Simulation summary

NiTi2 [Fm-3m, cubic] / MACE-MPA-0 (machine-learned potential) / c11: 140.1 GPa / c12: 90.42 GPa / c44: -0.16 GPa
BaSrPbSnO6 [P3m1, trigonal] / MACE-MPA-0 (machine-learned potential) / V/N: 19.4 Å³ per atom